Calculated properties

1. scandium ruthenium germanide (Sc4Ru7Ge6) (No. 229): r²SCAN Δ_SC 0.025 meV, London penetration depth λ_L 100 nm, SC coherence length (ξ) 1400 nm, γ (with electron-phonon mass enhancement) 29 mJ/(K² mol of formula units), total density of states at E_F (spin up + spin down) 0.54 per eV per atom, plasma frequency ω_p 2.2 eV
2. Ruddlesden-Popper Sr2HfO4 (I4/mmm), holes: r²SCAN + SOC Seebeck coefficient at 300 K and a carrier concentration of 1e+18 cm⁻³ 674 μV/K, Seebeck coefficient at 300 K and a carrier concentration of 1e+19 cm⁻³ 476 μV/K, Seebeck coefficient at 300 K and a carrier concentration of 1e+20 cm⁻³ 285 μV/K, Seebeck coefficient at 300 K and a carrier concentration of 1e+21 cm⁻³ 126 μV/K